Computed values

At the PBE0 level, HfGeSi2O8 in P21 (remark: doubtful: it includes the strain energy of another functional's geometry) shows a ΔE_mix vs. P21 HfSiO4 and P21 GeSiO4 of 4.452 meV per atom.